Compound, Symmetry, Theory, Result
hexagonal Y3ZrBi5, P63/mcm, r2SCAN+rVV10, mean Bader charge (Y) 1.62 e; mean Bader charge (Zr) 1.21 e; mean Bader charge (Bi) -1.21 e
orthorhombic MnVSbO6, Pbcn, r2SCAN+U, mean Bader charge (Mn) 1.65 e; mean Bader charge (V) 2.33 e; mean Bader charge (Sb) 3.11 e; mean Bader charge (O) -1.18 e
tetragonal Zr4GeSb, P4/mcc, DFT (r2SCAN), mean Bader charge (Zr) 0.78 e; mean Bader charge (Ge) -1.70 e; mean Bader charge (Sb) -1.42 e
hexagonal tungsten phosphide (WP), P-6m2, DFT (r2SCAN), mean Bader charge (W) 0.91 e; mean Bader charge (P) -0.91 e
monoclinic La2CuAl2, C2/m, DFT (r2SCAN), mean Bader charge (La) 1.09 e; mean Bader charge (Cu) -1.39 e; mean Bader charge (Al) -0.40 e
hexagonal SrMg3Pd2, P6/mmm, DFT (r2SCAN), mean Bader charge (Sr) 1.29 e; mean Bader charge (Mg) 1.29 e; mean Bader charge (Pd) -2.58 e
triclinic C9H17B9FeO2, P-1, r2SCAN+rVV10, mean Bader charge (Fe) 0.88 e; mean Bader charge (H) -0.30 e; mean Bader charge (B) 0.86 e; mean Bader charge (C) -0.12 e; mean Bader charge (O) -1.19 e
triclinic C17H19NO2, P-1, r2SCAN+rVV10, mean Bader charge (C) 0.16 e; mean Bader charge (H) 0.04 e; mean Bader charge (O) -1.15 e; mean Bader charge (N) -1.31 e
trigonal CsRe(PO4)2, P-3, DFT (r2SCAN), mean Bader charge (Cs) 0.93 e; mean Bader charge (Re) 2.74 e; mean Bader charge (P) 3.87 e; mean Bader charge (O) -1.43 e
tetragonal Zr2Ni4AlSi3, P-4m2, DFT (r2SCAN), mean Bader charge (Zr) 1.71 e; mean Bader charge (Ni) -1.26 e; mean Bader charge (Al) 1.91 e; mean Bader charge (Si) -0.09 e
NiTiF6, R-3, r2SCAN+U, mean Bader charge (Ni) 1.56 e; mean Bader charge (Ti) 2.61 e; mean Bader charge (F) -0.70 e
cubic HfZrRuRh, F-43m, DFT (r2SCAN), mean Bader charge (Hf) 1.55 e; mean Bader charge (Zr) 1.58 e; mean Bader charge (Ru) -1.60 e; mean Bader charge (Rh) -1.54 e
tetragonal SrPt2Sn2, P4/nmm, DFT (r2SCAN), mean Bader charge (Sr) 1.45 e; mean Bader charge (Pt) -1.26 e; mean Bader charge (Sn) 0.54 e
rhombohedral Ca3MgAl8, R3m, DFT (r2SCAN), mean Bader charge (Ca) 1.26 e; mean Bader charge (Mg) 1.49 e; mean Bader charge (Al) -0.66 e
tetragonal Fe5Sn7, I4mm, DFT (r2SCAN), mean Bader charge (Fe) 0.01 e; mean Bader charge (Sn) -0.01 e
C22H32MnN12O10, P-1, r2SCAN+rVV10, mean Bader charge (Mn) 1.61 e; mean Bader charge (C) 0.59 e; mean Bader charge (O) -1.27 e; mean Bader charge (N) -0.92 e; mean Bader charge (H) 0.29 e
UO(P2O7), C2/m, r2SCAN+rVV10, mean Bader charge (U) 3.17 e; mean Bader charge (P) 3.89 e; mean Bader charge (O) -1.37 e
RbFe(SO4)2, P-3, r2SCAN+U, mean Bader charge (Rb) 0.92 e; mean Bader charge (Fe) 2.08 e; mean Bader charge (S) 4.11 e; mean Bader charge (O) -1.40 e
monoclinic C11H18O4, P21, r2SCAN+rVV10, mean Bader charge (C) 0.28 e; mean Bader charge (H) 0.10 e; mean Bader charge (O) -1.20 e
Na4FeCl6F, F-43m, r2SCAN+U+rVV10, mean Bader charge (Na) 0.88 e; mean Bader charge (Fe) 1.73 e; mean Bader charge (Cl) -0.73 e; mean Bader charge (F) -0.89 e
trigonal Co2PtTe6, P-31m, r2SCAN+rVV10, mean Bader charge (Co) 0.12 e; mean Bader charge (Pt) -0.48 e; mean Bader charge (Te) 0.04 e
tetragonal Pt4In, I4/m, DFT (r2SCAN), mean Bader charge (Pt) -0.28 e; mean Bader charge (In) 1.11 e
hexagonal Y3PdGa3Si2, P-62m, DFT (r2SCAN), mean Bader charge (Y) 1.59 e; mean Bader charge (Pd) -1.19 e; mean Bader charge (Ga) -0.20 e; mean Bader charge (Si) -1.49 e
Cs4OCl2, C2/m, r2SCAN+rVV10, mean Bader charge (Cs) 0.79 e; mean Bader charge (O) -1.47 e; mean Bader charge (Cl) -0.85 e